Simulation summary

SrScSn (space group P4/nmm); DFT (r2SCAN); density of states within about 0.2 eV of the Fermi level 1.338 states/eV per atom
VW2Si6 (space group C222); DFT (LDA); density of states within about 0.2 eV of the Fermi level 0.283 states/eV per atom
SrMg2Rh2(100) (space group P4/mbm), 11.6 Å film; WC; density of states within about 0.2 eV of the Fermi level 0.622 states/eV per atom
SrPdCuAsSb(100) (space group P4/nmm), 6.8 Å film; vdW-DF3-opt1 (remark: doubtful); density of states within about 0.2 eV of the Fermi level 0.596 states/eV per atom
Ag9Cu(110) (space group P4/m), 18.0 Å film; hybrid DFT (HSE06) (remark: doubtful); density of states within about 0.2 eV of the Fermi level 0.236 states/eV per atom
Ir6Al2B(111) (space group Fm-3m), 13.6 Å film; vdW-DF-cx; density of states within about 0.2 eV of the Fermi level 0.663 states/eV per atom
V11Cr(010) (space group Cmmm), 18.8 Å film; HSEsol; density of states within about 0.2 eV of the Fermi level 1.146 states/eV per atom
SrCuGa2Al(100) (space group I-4m2), 8.4 Å film; DFT (PBEsol); density of states within about 0.2 eV of the Fermi level 0.520 states/eV per atom